Computed values

With DD-PBE0 on HSE06 geometries, we obtain for a vacancy of Ga next to a vacancy of N in wurtzite GaN (P63mc) (charge +3, spin 3/2, about Cs symmetry, nucleus: Ga with 4 N at 1.93 to 1.94 Å, 1.94 Å from the atom with the most spin, mean of 2 alike, the lower in isotropic coupling's size of 2 such) (remark: a state with opposed spins is lower; the ground state is unsure; the isotropic part lacks core polarization) an isotropic hf interaction constant a of ⁶⁹Ga of -32.1 MHz and a dipolar hyperfine coupling T(⁶⁹Ga) (A∥ = A_iso + 2T) of 1.25 MHz.